bare TiN(100) versus amorphous Si3N4 with 4.3 NH2 and 4.3 NH per nm², initial uptake of Si2Cl6 with no inhibitor, precursor at 10 Pa | transition-state theory on rev-vdW-DF2//r²SCAN+rVV10 (no better than guessing on published processes) (remark: this method missed its lab check on sticking probabilities; first steps on ideal surfaces, not a film's selectivity; one patch of a glass that a learned potential made; the slab has a lower form; this approach missed its lab check on selectivity; uptake on TiN(100) may be too high) | log₁₀ of the uptake-rate ratio of TiN(100) to Si₃N₄ at 250 °C 2.5 | log₁₀ of the uptake-rate ratio of TiN(100) to Si₃N₄ at 400 °C 3.4 | log₁₀ of the uptake-rate ratio of TiN(100) to Si₃N₄ at 550 °C 3.1